| crystal | space group | functional | longest Hf bond length in the first coordination shell [angstrom] |
|---|---|---|---|
| HfTa2Nb2C5 | Imm2, #44 | DFT (PBE) | 2.287 |